Simulation summary

At the r2SCAN + one-dimensional multiphonon theory with HSE06 coupling level, the point defect Co_Al in α-aluminium oxide (space group R-3c, no. 167) (net spin 0 μB at charge 0 and 1 μB at charge -1, in a metastable form at charge -1) (remark: a lower electronic state was found; other routes probably dominate; such values missed their lab check badly, and real capture can be far faster) shows a direct nonradiative multiphonon hole capture cross section at T = 300 K, initial charge state -1 of 2.5e-23 cm².